DFT results

crystal	symmetry	functional	strongest IR peak position [cm^-1]	IIR of the strongest band [km/mol]	total infrared intensity [km/mol]	highest infrared-active longitudinal optical mode frequency [cm^-1]
rhombohedral Ba₃ZnPtO₆	R3̄c, rhombohedral	r2SCAN	539	1711	6554	609
Sr3Ge2B6O16	P-1	r2SCAN	868	4168	21357	1432
cubic Tb₃Cu₃Sb₄	I4̄3d, cubic	r2SCAN	126	949	1225	201
strontium bromapatite (Sr₅(PO₄)₃Br)	-	r2SCAN	1008	4552	11944	1095
cubic MgTiIrGa	F4̄3m, cubic	r2SCAN	154	1151	1589	342
tetragonal Cu₂BeGeS₄	I4̄2m, tetragonal	r2SCAN	459	1228	2534	561
monoclinic C₈H₆N₆NiZn	C2/c, monoclinic	r2SCAN+rVV10 and r2SCAN	2217	834	2795	3119
orthorhombic Cu₃ScO₆	Cmmm, orthorhombic	r2SCAN and HSE06	410	1115	5622	701
Sr3IrO6	P21/c	r2SCAN and HSE06	563	1769	9459	708
rhombohedral Li₄Ta₃NbO₁₂	R3, rhombohedral	r2SCAN	580	7416	29552	911
monoclinic Pb₂ZrTiO₆ (lead zirconate titanate 50/50)	Cm, monoclinic	r2SCAN	210	2071	14765	722
monoclinic Cs₂NaAsO₄	P2₁/m, monoclinic	r2SCAN	772	534	2779	836
monoclinic Co₃(AsO₄)₂ (cobalt orthoarsenate)	P2₁/c, monoclinic	r2SCAN+U and HSE06	717	1011	7263	919
pyroxene CaCoGe₂O₆	-	r2SCAN+U and HSE06	763	1005	5895	872
tetragonal AgGaGeSe₄	I4̄, tetragonal	r2SCAN+rVV10 and r2SCAN	245	421	1133	291
monoclinic Ru₂SeS₃	P2₁, monoclinic	r2SCAN	351	320	2083	413